First-principles data

| Compound | Case | Theory | Remark | Result |
|---|---|---|---|---|
| Ir_4 cluster on α-cristobalite SiO2(101) with 4.9 single silanols per nm² | lowest form found, unreacted with the surface | r2SCAN+rVV10 | this method missed its lab check; rests on an intact structure that is metastable against reacting with the surface | E_f/atom, referenced to the bulk metal 3.69 eV; per-atom atomization energy of the supported cluster, to free atoms and the bare surface 3.89 eV; binding energy relative to separate adsorbed clusters of 2 and 2 atoms (positive if bound) 4.16 eV |
| cluster of 5 Al atoms on the bare monoclinic HfO2(-111) surface | lowest form found, unreacted with the surface | rev-vdW-DF2 | the same calculation in r2SCAN+rVV10 missed its lab check | E_f/atom, referenced to the bulk metal 0.71 eV; per-atom atomization energy of the supported cluster, to free atoms and the bare surface 2.64 eV; binding energy relative to separate adsorbed clusters of 3 and 2 atoms (positive if bound) 1.41 eV |
| Ti_2 supported on Si(100)(2×1)-H, two H per dimer (one on each dimer atom) | lowest form found, including any reaction with the surface | PBEsol | the same calculation in r2SCAN+rVV10 missed its lab check; it reacts with the surface, and a lower structure may well be missing | E_f/atom, referenced to the bulk metal 1.14 eV; per-atom atomization energy of the supported cluster, to free atoms and the bare surface 4.68 eV |
| Co_4 on clean NiAl(110) | lowest form found, unreacted with the surface | r2SCAN+rVV10 | this method missed its lab check; the reference is hcp Co, though this method puts fcc lower | E_f/atom, referenced to the bulk metal 1.04 eV |
| Co_2 adsorbed on Si0.5Ge0.5(100)-(2×1) with two H atoms per surface dimer, one at each end | lowest form found, including any reaction with the surface | PBEsol | the same calculation in r2SCAN+rVV10 missed its lab check; it reacts with the surface, and a lower structure may well be missing | E_f/atom, referenced to the bulk metal 1.10 eV; per-atom atomization energy of the supported cluster, to free atoms and the bare surface 4.72 eV |
| Mo_5 on ML 1T-PtSe2 | lowest form found, unreacted with the surface | PBEsol | the same calculation in r2SCAN+rVV10 missed its lab check; rests on an intact structure that is metastable against reacting with the surface | E_f/atom, referenced to the bulk metal 2.68 eV; per-atom atomization energy of the supported cluster, to free atoms and the bare surface 4.44 eV; binding energy relative to separate adsorbed clusters of 3 and 2 atoms (positive if bound) 3.28 eV |
| Rh6 cluster on freestanding monolayer MoS2 with one in 16 top S atoms missing | lowest form found, unreacted with the surface | r2SCAN+rVV10 | this method missed its lab check; rests on an intact structure that is metastable against reacting with the surface; the program warned about an electronic state | E_f/atom, referenced to the bulk metal 1.66 eV; per-atom atomization energy of the supported cluster, to free atoms and the bare surface 4.13 eV |
| Cu_2 supported on Ge(100)(2×1)-H, two H per dimer (one on each dimer atom) | lowest form found, unreacted with the surface | r2SCAN+rVV10 | this method missed its lab check; rests on an intact structure that is metastable against reacting with the surface | E_f/atom, referenced to the bulk metal 1.72 eV; per-atom atomization energy of the supported cluster, to free atoms and the bare surface 2.42 eV |